Simulation summary

Within r²SCAN, tetragonal TaPd3Zn2 (P4/mmm, tetragonal) (remark: metallic, and in good metals electrons carry most of the heat) is found to have a bulk over shear modulus of 2.59, a longitudinal sound speed of 4.77 km/s, a transverse sound speed of 2.41 km/s, a mean sound speed of 2.70 km/s, a Debye temperature of 329 K and a minimum lattice thermal conductivity of 0.89 W/(m K).